First-principles data

Within r²SCAN, an O atom (bonded to 2 In and 2 Ga; 3.26 Å from the defect) at an O vacancy (charge +2; the missing O was bonded to 1 In and 3 Ga; nearest metals Ga at 2.2 Å, Ga at 2.3 Å, Ga at 2.3 Å, In at 2.7 Å and Ga at 3.0 Å) in amorphous In-Ga oxide (In:Ga = 1:1) (remark: such values missed their lab check; a learned potential made the glass; the sign means little, as η is near 1) is found to have a ¹⁷O quadrupolar coupling constant C_Q of -1.84 MHz and a quadrupole asymmetry parameter η of 0.91.
a wurtzite Al0.67Sc0.33N(0001) film sandwiched between Ti-terminated TiN(111) electrodes under short-circuit conditions (8 cation planes thick, ordered alloy with zigzag chains of the rarer cation, rock-salt TiN strained to fit the film, abrupt single-domain model, with 1 N removed and 1 O added for each outermost cation at its top interface, polarized toward the top interface) was studied in PBEsol with a finer k-mesh on r²SCAN+rVV10 geometries (remark: the same calculation in HSE06 missed its lab check; the electrode is strained by up to 5.6%; a band edge is near the Fermi level in r2SCAN+rVV10, so carriers may spill into the film), where its φ_Bn at the interface where P points from the electrode into the film equals 0.31 eV, its n-type SBH (polarization into the interface) equals -0.05 eV, its Schottky barrier for holes Φ_Bp (P away from the contact) equals 2.32 eV and its hole injection barrier at the electrode to which the polarization points equals 2.68 eV.
A C atom (in C8H21N2Si; bonded to 3 H and C; one of 3 alike) of reacted SiH2(NEt2)2 (split into C8H21N2Si (on W) and H (on W)) on bare W(110) slab (surface concentration Γ = 0.67 nm⁻²) was studied in r²SCAN+rVV10 (remark: other products may be lower), where its bonded C–H distance equals 1.09 Å, its carbon–carbon bond length equals 1.52 Å and its height z (z = 0 at the top heavy atom of the adsorbate-free surface) equals 5.5 Å.
The band of the antisymmetric deformation of SiH3 bonded to O (2 modes per cell) at the reacting site after the step O-H* + SiH3(NiPr2) → O-SiH3* + HNiPr2 on α-cristobalite SiO2(101) surface with 4.9 single silanol groups per nm² (lateral cell size 1.6 nm²) was studied in PBEsol (remark: not checked against measurements; another conformer than in r2SCAN+rVV10; the product may have lower forms), where its out-of-plane IR intensity per cell equals 76 km/mol.